Simulation summary

formula  symmetry  case  method  remark  result  measured
Cr3S4-type tricobalt tetraselenide  -  -  r2SCAN+rVV10  -  modulus of rigidity (G) 53 GPa; elastic modulus 132 GPa  -
corundum-type In2O3  R-3c  -  r2SCANh  -  theoretical energy gap 2.7 eV  optical gap = 3.7 eV (corundum (α))
Y<sub>3</sub>AlO<sub>6</sub>  Cmc2<sub>1</sub>, No. 36  -  r2SCANh  -  magnetic moment 0.0 μB/atom  -
MAX-phase Hf<sub>2</sub>SnN  -  (10-10) surface plane  r²SCAN  perhaps lowered by a distortion  specific surface energy 1.3 J/m²  -